Computed values

## Y2Te2S, sheet
PET-OMat-S (machine-learned potential) results
energy of formation: -1.54 eV per atom

## FeCoC2O6 (R-3)
PBE results
remark: doubtful: it includes the strain energy of another functional's geometry
energy of formation: -1.13 eV per atom